First-principles data

- Au2AgSb (P-6m2, no. 187): WC density of states within about 0.2 eV of the Fermi level 0.440 states/eV per atom, mean Fermi velocity 8.338 10⁵ m/s
- AgBiNb2O7 (I-4m2, no. 119), at 2.5 GPa: r2SCAN+rVV10 volume 14.1 Å³/atom